Calculated properties

| compound | system | functional | remark | result |
|---|---|---|---|---|
| hydrogen-passivated (2×1) reconstruction of the silicon (001) surface, outside the reaction site | reaction BH3(g) → BH2* + H* (dissociative adsorption) at the two atoms of one dimer (bare Ge and bare Ge), surface supercell of 2.36 nm² | ωB97M-V//r2SCAN+rVV10 | r2SCAN+rVV10 missed its lab check on barriers | activation barrier (from the adsorbed state) 0.00 eV; transition-state energy (relative to the separated reactants) -1.55 eV; reverse barrier 0.18 eV |
| 2H-WSe2 (P63/mmc) substitutionally doped with rhenium to 6.7×10²⁰ cm⁻³ (4.17% of the tungsten sites) | bulk layered crystal, periodic array of neutral dopants, at the undoped r2SCAN+rVV10 lattice, site symmetry mm2, no spin-orbit coupling | LAK on r2SCAN+rVV10 geometries | not checked against measurements; another form is close in energy, and other methods may prefer it | share of the conduction band edge on Re 6.9 %; spin splitting of the conduction band edge (minority minus majority) -0.064 eV |
| Cp adsorbed on Si-terminated tetragonal MoSi2(112) | - | rev-vdW-DF2 | the surface itself rearranges | net Bader charge on the adsorbate -1.60 e; work function change on adsorption (one adsorbate per 1.24 nm²) -0.34 eV; highest harmonic wavenumber of the adsorbate 3099 cm-1 |
| W | Sc substitutional (Sc_W) | DFT-r2SCAN | the same calculation in PBEsol missed its lab check | isotropic principal value of the elastic dipole (positive if it expands the crystal) 4.8 eV |